Q: What does r²SCAN+U give for Cu$_{15}$Mg$_8$CrO$_{32}$ in C2/m?
A: The calculated density is 4.63 g/cm^3 and the ΔE vs. competing phases is 132 meV atom⁻¹.